DFT results

[DFT (r2SCAN)] Pd2PtTl in I4/mmm: mean atomic volume = 16.6 Å³ per atom